First-principles data

When a (1 1 0)-oriented surface of monoclinic NaMg2GaTe4 (space group Pc, #7) is calculated with r2SCAN+rVV10, the surface energy γ is 0.36 J/m^2.
We ran r2SCAN on a (11-24)-oriented surface of hexagonal BaAuSb (space group P6_3/mmc, #194) and found that its surface energy γ is 0.57 J/m^2.
We ran r2SCAN on rhombohedral Ag8HfNb7O24 (space group R3, #146) (remark: the magnetic order is undecided) and found that its maximum magnetic moment on an individual atom is 0.10 Bohr magnetons, its magnetic polarization J is 0.02 T, its Fermi-level spin polarization magnitude is 67 % and its energy change from FM to the most stable non-FM ordering is 3 meV per magnetic atom.
When a (10-12)-oriented surface of trigonal Ac2Ti3O9 (space group P-3m1, #164) is calculated with r2SCAN, the surface energy γ is 1.14 J/m^2.
When monoclinic Li11Ti24N36 (space group P2/m, #10) is calculated with r2SCAN, the incompressibility is 159 GPa.
When triclinic Li2Y14IrO14I19 (space group P-1, #2) is calculated with r2SCAN, the heat of formation is -2.60 eV per atom.
We ran HSE06+D3 on CaNiSb2 (space group I-42d) and found that its heat of formation is -0.52 eV per atom.
We ran r2SCAN on a (1 1 0)-oriented surface of orthorhombic AcAl3 (space group Cmcm, #63) and found that its E_vac − EF is 2.81 eV.